{"compound": "CdRhF6 (cadmium rhodium fluoride)", "space_group": "R-3, no. 148", "system": "neutral point defect Rh_i, 32-atom cell", "method": "Hartree-Fock", "remark": "doubtful", "calculated widest gap in the density of states around E_F [eV]": 12.91}
{"compound": "InGa3P3As", "space_group": "Cm, no. 8", "system": "neutral point defect P_Ga (site 1 of 4), 32-atom cell", "method": "PBEsol0", "remark": "doubtful", "calculated widest gap in the density of states around E_F [eV]": 1.364}
{"compound": "VAl2Cl8", "space_group": "C2/c", "system": "neutral Al vacancy, 44-atom cell", "method": "sX-LDA", "remark": "doubtful", "calculated widest gap in the density of states around E_F [eV]": 2.282}
{"compound": "MnCl2Br2", "space_group": "P-1", "system": "Nb substituting for Mn, 1 in 6", "method": "GW (G0W0@r²SCAN)", "calculated widest gap in the density of states around E_F [eV]": 1.644, "calculated E_gap (HOMO-LUMO) [eV]": 1.644}